First-principles data

DFT (PBE) run on SrLi4S2Br2 in P4/mmm finished: wavenumber of the lowest-lying optical phonon at the Brillouin zone centre (negative if imaginary) = 33.25 cm⁻¹, average ε_∞ = 3.444
DFT (PBEsol) run on CdMnTe2 in I-42d (remark: not the ground state) finished: volume = 32.2 Å³/atom
GLLB-SC run on titanium dioxide in R32 finished: theoretical direct band gap = 6.160 eV [experiment: TiO2 (anatase, I41/amd): smallest direct gap 3.5 eV]
DFT (r2SCAN) run on ordered Y3Sc0.5In0.5N4 in C2/m, +3% uniaxial strain along [100] finished: directionally averaged hole effective mass (harmonic mean) = 0.543 m_0, strain energy = 11.95 meV atom⁻¹, uniaxial stress (tension positive) = 9.361 GPa